Computed values

At the HSE06 ΔSCF on r2SCAN+rVV10 geometries level, a surface Al atom (bonded to 3 O, and to Cl of the adsorbate; 0.4 Å above the adsorbate-free surface's top heavy atom; Al-O 1.72 to 1.75 Å, Al-adsorbate Cl 2.28 Å; one of 3 alike) beside the adsorbed product of the step SiCl3* → SiCl2* + Cl* (earlier: Si2Cl6 dissociates at its bond to SiCl3; SiCl3 = trichlorosilyl) on bare α-Al2O3 (0001) substrate (at a coverage of 0.73/nm²) (remark: its lab check passed, but had no case like this; the product may have lower forms) shows a core-level Al 2p3/2 binding-energy shift (relative to the substrate's own line) of -0.20 eV.
At the PBEsol ΔSCF on r2SCAN+rVV10 geometries level, a surface Al atom (bonded to 3 N, and to C of the adsorbate; 1.8 Å below the adsorbate-free surface's top heavy atom) beside intact adsorbed CO on AlN(0001) with 75% F coverage relative to the top-layer Al sites (at a coverage of 1.00/nm²) (remark: its lab check passed, but had no case like this; the slab has an unscreened polarization field; the slab's own field lowers the top's lines by roughly 0.55 eV against the substrate's; a bond of the surface opens) shows a core-level Al 2p3/2 binding-energy shift (relative to the substrate's own line) of 0.42 eV.